DFT results

With MACE-MPA-0 (machine-learned potential), we obtain for GaAlHgS4 [I-4, #82] (m/n superlattice, m = 1, n = 1) a C44 of 31.67 GPa and a frequency of the highest optical mode at Γ in the computed cell of 416.0 cm-1.
Calculations on NiPdSi2 [Pmmn, #59] with SevenNet-l3i5 (machine-learned potential) (remark: doubtful: it relaxed to a cell whose proportions differ from the given one's by over 8%) yield an E_form of -0.38 eV atom⁻¹.
With DFT-PBEsol, we obtain for SnCsClI2 [P4/mmm, #123] (remark: doubtful: the gap is so narrow that the bands may be inverted) an average electron effective mass of 0.07 m0.
With DFT-r2SCAN, we obtain for a two-dimensional crystal of niobium disulphide (NbS2) (bilayer, parallel stacking, S over S) a work function Φ of 5.49 eV.